DFT results

We ran GGA-PBEsol on the band of the O-H stretch of weakly hydrogen-bonded OH bonded to Si (2 modes per cell) at the reacting site before the step O-H* + O-MoOCl3* → (O)2MoOCl2* + HCl (earlier: MoOCl4 binds at O-H and loses Cl as HCl) on amorphous SiO2 surface with 4.1 OH groups per nm² (in-plane cell area of 1.5 nm²) (remark: not checked against measurements; one small patch, and a learned potential made the glass) and found that its integrated IR absorption intensity per cell, polarised along the surface normal is 120 km/mol.
When O at the Σ7 (321)[-111] symmetric tilt grain boundary in fcc Ir (substituting for Ir, 3.62 solute atoms per nm²) is calculated with PBEsol + Landauer transport (remark: the same calculation in r2SCAN missed its lab check on pure metals' clean boundaries; may not be converged), the excess specific resistance relative to the clean boundary is 0.078 fΩ m², the area-specific resistance is 0.802 fΩ m², the mean electron reflectance is 61.8 % and the area-normalised Landauer conductance, G/A is 0.7707 ×10¹⁵ S/m².
When a Zn atom (bonded to 4 O at 1.98 to 2.07 Å) in amorphous In-Ga-Zn oxide (In:Ga:Zn = 5:1:3) (defect-free, quenched sample 5) is calculated with r²SCAN with semicore states (remark: such values missed their lab check; a learned potential made the glass; the sign means little, as η is near 1), the ⁶⁷Zn quadrupolar coupling constant C_Q is 18.9 MHz.
We ran LDA on r²SCAN+rVV10 geometries on an unsupported (10-10) nanosheet of 6 cation layers taken from the wurtzite polymorph of AlN (P6_3mc) (unpassivated slab, 3×2 in-plane supercell, 1 Ga in place of Al per 92 Å², dopants mid-slab) (remark: not checked against measurements) and found that its solution energy (taking up wurtzite GaN and giving off wurtzite AlN) is 0.025 eV per Ga and its doping-induced change in vacuum-level offset (absolute value) is 0.00 eV.